Simulation summary

According to BEEF-vdW, TiMo5Pt2 (space group P-4m2) has a density of states within about 0.2 eV of the Fermi level of 1.150 states/eV per atom.